Computed values

Crystal; Symmetry; System; Method; Remark; Result
wurtzite AlN; P6_3mc; B–C complex (B_Al–C_N), charge -1, atom: B with 1 C at 1.63 Å and 3 N at 1.69 to 1.74 Å, part of the defect; PBEsol ΔSCF on r2SCAN geometries; such values missed their lab check, which had only other elements; B 1s core-level shift with respect to B_Al in the 0 charge state -1.39 eV
β-Si3N4; P6_3/m; B–O complex (B_Si–O_N), charge 0, on the N site with 3 Si at 1.73 Å, atom: B with 3 N at 1.47 to 1.51 Å, part of the defect; r2SCAN ΔSCF; such values missed their lab check, which had only other elements; "B 1s core-level shift with respect to B_Si in the -1 charge state 0.60 eV; initial-state component of the B 1s XPS chemical shift, referenced to boron substituting for silicon in the -1 charge state 0.56 eV; B 1s XPS shift due to final-state effects (referenced to boron substituting for silicon in the -1 charge state) 0.04 eV"
Ru(0001) surface with a 1/4 ML p(2×2) oxygen adlayer in hcp hollow sites; -; B atom (bonded to 3 C, and to O of the surface) of intact adsorbed BMe3, coverage 0.99 per nm²; r2SCAN ΔSCF on r2SCAN+rVV10 geometries; not checked against measurements; "core-level B 1s binding-energy shift (relative to B bonded to 3 C in gaseous BMe3, after adding the adsorbate-free surface's work function) -2.57 eV; initial-state part of the B 1s shift (relative to B bonded to 3 C in gaseous BMe3, after adding the adsorbate-free surface's work function) 0.19 eV; final-state (screening) part of the B 1s shift (relative to B bonded to 3 C in gaseous BMe3, after adding the adsorbate-free surface's work function) -2.76 eV"
alpha-quartz SiO2; P3_221; B–C complex (B_Si–C_O), charge +1, atom: B with 2 O at 1.33 to 1.34 Å and 1 C at 1.59 Å, part of the defect; r2SCAN ΔSCF; such values missed their lab check, which had only other elements; "B 1s core-level shift with respect to B_Si in the -1 charge state 1.81 eV; initial-state component of the B 1s XPS chemical shift, referenced to boron substituting for silicon in the -1 charge state 2.18 eV; B 1s XPS shift due to final-state effects (referenced to boron substituting for silicon in the -1 charge state) -0.37 eV"
diamond cubic Si; Fd-3m; B–H complex (B_Si–H_i), charge 0, atom: B with 1 H at 1.34 Å and 3 Si at 2.07 Å, part of the defect; r2SCAN ΔSCF; "such values missed their lab check, which had only other elements; one k-point can split like atoms by about 0.3 eV"; "B 1s core-level shift with respect to B_Si in the -1 charge state 0.97 eV; initial-state component of the B 1s XPS chemical shift, referenced to boron substituting for silicon in the -1 charge state 0.92 eV; B 1s XPS shift due to final-state effects (referenced to boron substituting for silicon in the -1 charge state) 0.05 eV"
B1 N1; F-43m; C replacing B (C_B), charge -1, atom: B with 3 N at 1.54 Å and 1 C at 1.61 Å, 1.6 Å from the defect; r2SCAN ΔSCF; such values missed their lab check, which had only other elements; "B 1s core-level shift relative to the perfect crystal -1.42 eV; initial-state component of the boron 1s XPS chemical shift, referenced to the defect-free host -1.08 eV; final-state contribution to the B 1s core-level shift relative to the perfect crystal -0.34 eV"
bare monoclinic-phase HfO2 (-111) substrate; -; B atom (bonded to 3 Cl, and to O of the surface) of intact adsorbed BCl3, coverage 0.76 per nm²; r2SCAN ΔSCF on r2SCAN+rVV10 geometries; not checked against measurements; "boron 1s core-electron binding energy shift (ΔCEBE) from B bonded to 3 Cl in gaseous BCl3 -2.09 eV; B 1s BE shift, initial-state part (reference: B bonded to 3 Cl in gas-phase BCl3) -0.76 eV; final-state effect on the B 1s core-electron binding energy shift from B bonded to 3 Cl in gaseous BCl3 -1.33 eV"
4H-SiC; -; B–O complex (B_Si–O_i), 4H polytype, charge -1, on the Si site with 4 C at 1.89 to 1.90 Å, atom: B with 1 O at 1.43 Å and 3 C at 1.73 to 1.75 Å, part of the defect; HSE06 ΔSCF on r2SCAN geometries; such values missed their lab check, which had only other elements; B 1s core-level shift with respect to B_Si in the -1 charge state 0.23 eV
adsorbate-free Ir(111); -; "B atom (in C2H6B; bonded to 2 C, and to 3 Ir of the surface) of reacted BMe3 (split into C2H6B (on Ir) and CH3 (on Ir)), coverage 0.98 per nm²"; r2SCAN ΔSCF on r2SCAN+rVV10 geometries; "not checked against measurements; other products may be lower"; "core-level B 1s binding-energy shift (relative to B bonded to 3 C in gaseous BMe3, after adding the adsorbate-free surface's work function) -1.97 eV; initial-state part of the B 1s shift (relative to B bonded to 3 C in gaseous BMe3, after adding the adsorbate-free surface's work function) 2.09 eV; final-state (screening) part of the B 1s shift (relative to B bonded to 3 C in gaseous BMe3, after adding the adsorbate-free surface's work function) -4.06 eV"
a-Al2O3 with OH coverage of 7.2 nm⁻²; -; B atom (bonded to 3 H, and to O of the surface) of intact adsorbed BH3, coverage 0.90 per nm²; HSE06 ΔSCF on r2SCAN+rVV10 geometries; "not checked against measurements; one small patch, and a learned potential made the glass; the surface is metastable, as it has a lower form; a bond of the surface opens"; boron 1s core-electron binding energy shift (ΔCEBE) from B bonded to 3 H in gaseous BH3 -3.97 eV
wurtzite GaN; -; B–vacancy complex (B_Ga–V_N), charge +1, atom: B with 3 N at 1.53 Å, part of the defect; PBEsol ΔSCF on r2SCAN geometries; such values missed their lab check, which had only other elements; B 1s core-level shift with respect to B_Ga in the 0 charge state 0.26 eV